- orthorhombic AgZnPS4 in Pna2_1: r2SCAN gap slope with pressure -34.9 meV/GPa, computed gap slope with log volume 1.44 eV, hydrostatic bulk modulus 41.1 GPa
- tetragonal MgZn2F6 in P4_2/mnm: r2SCAN gap slope with pressure 23.8 meV/GPa, computed gap slope with log volume -2.67 eV, computed least direct gap slope with log volume -1.97 eV, hydrostatic bulk modulus 112 GPa